Within LAK on r2SCAN geometries, an O atom (bonded to 1 In, 1 Ga and 1 Zn at 1.87 to 2.09 Å) in low-density amorphous structure of InGaZnO4 at 5.53 grams per cubic centimetre (quenched sample no. 1, free of defects) (remark: such values missed their lab check; a learned potential made the glass) is found to have a ¹⁷O quadrupolar coupling constant C_Q of 3.65 MHz.